According to DFT (r2SCAN), Pb6S5Se [C2/m] (remark: without LO-TO splitting) has a highest zone-center phonon frequency of 222 cm⁻¹.